Calculations on the point defect P_{i} in Ti4GeN2 in Cmcm with DFT (r2SCAN) (remark: with one N atom pushed out of its site) yield a relaxation volume of one P interstitial of 22.7 Å^3. With DFT (r2SCAN), we obtain for the point defect P_{i} in Nb2O3 in C2/c a relaxation volume of one P interstitial of 16.6 Å^3 and a change in total magnetization of the cell upon insertion of one P atom of 0.00 μ_B. Calculations on the point defect P_{i} in Hf2ZrNi4Si4 in Immm with DFT (r2SCAN) yield a relaxation volume of one P interstitial of 18.0 Å^3 and a change in total magnetization of the cell upon insertion of one P atom of 0.00 μ_B. Calculations on the point defect P_{i} in GaTi8N4 in I4/m with DFT (r2SCAN) yield a relaxation volume of one P interstitial of 12.3 Å^3 and a change in total magnetization of the cell upon insertion of one P atom of 0.00 μ_B. Calculations on the point defect P_{i} in SrNb8O14 in Pbam with DFT (r2SCAN) yield a relaxation volume of one P interstitial of 18.4 Å^3 and a change in total magnetization of the cell upon insertion of one P atom of 0.00 μ_B. With DFT (r2SCAN), we obtain for the point defect P_{i} in LaNi5Ge3 in Cmcm a relaxation volume of one P interstitial of 15.5 Å^3 and a change in total magnetization of the cell upon insertion of one P atom of 0.00 μ_B. Calculations on the point defect P_{i} in Fe5SiB2 in I4/mcm with DFT (r2SCAN) (remark: with one B atom pushed out of its site) yield a relaxation volume of one P interstitial of 10.7 Å^3. With DFT (r2SCAN), we obtain for the point defect P_{i} in ordered In0.5Al0.5O in R-3m a relaxation volume of one P interstitial of 49.9 Å^3 and a change in total magnetization of the cell upon insertion of one P atom of 0.00 μ_B. With DFT (r2SCAN), we obtain for the point defect P_{i} in Nb3SiC in Cmcm (remark: with one C atom pushed out of its site) a relaxation volume of one P interstitial of 17.7 Å^3. With DFT (r2SCAN), we obtain for the point defect P_{i} in Cu5Ge2 in Cmcm (remark: with one Cu atom pushed out of its site) a relaxation volume of one P interstitial of 17.3 Å^3. Calculations on the point defect P_{i} in La3PbSn6 in Cmmm with DFT (r2SCAN) yield a relaxation volume of one P interstitial of 13.2 Å^3 and a change in total magnetization of the cell upon insertion of one P atom of 0.00 μ_B. With DFT (r2SCAN), we obtain for interstitial P in Pd3Te4 in C2/m (remark: with one Pd atom pushed out of its site) a relaxation volume of one P interstitial of 15.9 Å^3.